According to r2SCAN+rVV10 on rescaled r2SCAN geometries, N trapped at a vacancy of Ir in IrAl [Pm-3m] (N next to 4 Al and 1 Ir, including the vacancy's formation, N taken from NH3 with release of H2, removed Ir referred to the pure element) (remark: not checked against measurements; the real crystal is probably full of vacancies, unlike this ideal one) has a solution energy without ZPE correction of 2.44 eV and a dissolution energy with r2SCAN zero-point correction of 2.03 eV.
At the LAK + a wind-force scattering model level, the exchange of a solute Al atom with a neighboring Ru vacancy in hexagonal Ru [#194] (hop length 2.7 Å, hop vector (1, 1, 0) in units of the lattice vectors a, b, c) (remark: the same calculation in r2SCAN missed its lab check; its sign is often wrong in transition metals) shows an electron-wind coefficient K = Z*_wind ρ for current along the jump (negative for a push along the electron flow) of 68 μΩ·cm.